formula  symmetry  system  functional  result
Mo3 V5  Pmm2  same cell size and shape as Ti5Mo3  PBEsol  computed VBM–CBM gap 0.00 eV
SrCd3S4  P4/mmm  -  PBEsol  C44 27.31 GPa; Poisson's ratio (Hill) 0.292; vL (polycrystal) 4.632 km/s; transverse sound velocity vt of the polycrystalline aggregate 2.510 km/s; ΘD (elastic) 299.6 K